With HSE06-D3(BJ)//r2SCAN+rVV10, we obtain for the etch step (*Si)SiH3 → *SiH + SiH2(g) (SiH2 leaving; once the site has reacted with 2 H2) on hydrogen-passivated Si(100)-2×1 surface with one hydrogen atom on each dimer atom (1.18 nm² slab model) (remark: its k-points omit Γ, so the gap may be too wide; may include the relief of strain in an etched pit) a calculated electronic gap of the thin product slab (surface states included, no gas-phase products present) of 2.28 eV, a vacuum-referenced energy of the slab's highest occupied state after reaction and desorption of any volatile product of -5.53 eV and a lowest unoccupied orbital energy ε_LUMO of the slab relative to E_vac (post-step, any volatile product removed) of -3.26 eV.